[transition-state theory on r2SCAN+rVV10] isolated Al adatom at an Ni-alloyed B-type step edge on Al(111) (Ni in alternate edge sites) (remark: this method missed its lab check on barriers; the adatom is metastable, as it's lower once it enters or rearranges the surface; the clean slab's structure differs between functionals; the added element's arrangement is assumed): rate per path of hopping along the step's foot (25 °C) = 19 s⁻¹, rate per path of hopping along the step's foot (100 °C) = 3600 s⁻¹, rate per path of hopping along the step's foot (250 °C) = 1.5e+06 s⁻¹, rate per path of hopping along the step's foot (400 °C) = 4.1e+07 s⁻¹